Calculated properties

formula & space group & method & shear modulus [GPa] & Young's modulus [GPa] \\
\hline
Mg$_{2}$TeS & I-42d & r2SCAN+rVV10 & 16 & 44 \\